Calculated properties

A two-dimensional structure of Hf1 S6 Sn2 was studied in r2SCAN meta-GGA, where its mean distance to the nearest neighbour equals 2.559 Å, its height between the outermost atoms equals 2.925 Å, its lattice constant a equals 3.658 Å, its lattice constant b equals 19.15 Å and its mean distance from the Hf site to its 6 nearest neighbours equals 2.563 Å.

Mo4 S1 Se3 Te4 (space group Cm) (+1.2% shear strain between [010] and [100]) was studied in r2SCAN+rVV10, where its mean distance to the nearest neighbour equals 2.565 Å, its shortest distance from Te to its first shell of neighbours equals 2.705 Å and its longest distance from Te to its first shell of neighbours equals 2.736 Å.

Within r2SCAN+rVV10, Mn1 Ni1 S1 Se1 (space group Pmm2) (+2% uniaxial strain along [010], other dimensions held) is found to have a mean distance to the nearest neighbour of 2.209 Å, a shortest distance from Ni to its first shell of neighbours of 2.188 Å and a longest distance from Ni to its first shell of neighbours of 2.578 Å.

As1 Bi2 Se2 (space group C2/m) (on the lattice of Sb2AsSe2) was studied in r2SCAN+D3(BJ), where its mean distance to the nearest neighbour equals 2.659 Å and its mean distance from the Bi site to its first shell of neighbours equals 2.839 Å.

Co1 Fe1 Si1 (space group Pnma) (+2.4% biaxial strain in the (010) plane, other dimensions held) was studied in DFT (PBEsol), where its mean distance to the nearest neighbour equals 2.334 Å, its shortest distance from Co to its first shell of neighbours equals 2.300 Å and its longest distance from Co to its first shell of neighbours equals 2.781 Å.

B2 Cd1 Te4 (space group I422) (on the lattice of PbB2Te4) was studied in DFT (PBEsol), where its mean distance to the nearest neighbour equals 2.436 Å and its mean distance from the Cd site to its 8 nearest neighbours equals 3.327 Å.

Within DFT (PBEsol), Co2 Mn1 Pd9 (space group P4/mmm) (on the lattice of MnCo2Ni9) is found to have a mean distance to the nearest neighbour of 2.454 Å and a mean distance from the Pd site to its 12 nearest neighbours of 2.463 Å.

Co3 Nb1 Si2 (space group P4/mmm) (on the lattice of NbCo3Ge2) was studied in DFT (PBEsol), where its mean distance to the nearest neighbour equals 2.442 Å and its mean distance from the Si site to its 8 nearest neighbours equals 2.404 Å.

Ba1 Na1 Se3 Y1 (space group Cmcm) (on the lattice of BaYAgSe3) was studied in r2SCAN meta-GGA, where its mean distance to the nearest neighbour equals 2.783 Å and its mean distance from the Na site to its 4 nearest neighbours equals 2.645 Å.

Within DFT (PBEsol), Mn1 S3 Sn1 (space group P2_1/m) (on the lattice of CoMnS3) is found to have a mean distance to the nearest neighbour of 2.229 Å and a mean distance from the Sn site to its 6 nearest neighbours of 2.547 Å.

Within HSE06 hybrid DFT, cuprite cuprous oxide (+6.75% shear strain between [110] and [001]) is found to have a mean distance to the nearest neighbour of 1.853 Å, a shortest distance from O to its first shell of neighbours of 1.848 Å and a longest distance from O to its first shell of neighbours of 1.863 Å.

Lu1 N2 O1 Ta1 (space group P2_1/c) (on the lattice of LaTaN2O) was studied in DFT (PBEsol), where its mean distance to the nearest neighbour equals 2.096 Å and its mean distance from the Lu site to its 7 nearest neighbours equals 2.517 Å.

manganese ditelluride (space group R-3m) (-2.4% biaxial strain in the (0001) plane, other dimensions held) was studied in rev-vdW-DF2, where its mean distance to the nearest neighbour equals 2.636 Å, its shortest distance from Mn to its first shell of neighbours equals 2.632 Å and its longest distance from Mn to its first shell of neighbours equals 2.646 Å.

Within r2SCAN meta-GGA, Al3Te2Se2 (space group C2/m) (on the lattice of Sc3Te2Se2) is found to have a mean distance to the nearest neighbour of 2.623 Å and a mean distance from the Al site to its 6 nearest neighbours of 2.790 Å.

HfV3C3Si (space group R3m) (on the lattice of HfTa3C3Si) was studied in r2SCAN meta-GGA, where its mean distance to the nearest neighbour equals 2.213 Å and its mean distance from the V site to its first shell of neighbours equals 2.135 Å.

Ge1 Mo1 Si1 Ta1 V2 (space group Pm) (on the lattice of ZrTaV2GeSi) was studied in r2SCAN meta-GGA, where its mean distance to the nearest neighbour equals 2.591 Å and its mean distance from the Mo site to its 5 nearest neighbours equals 2.640 Å.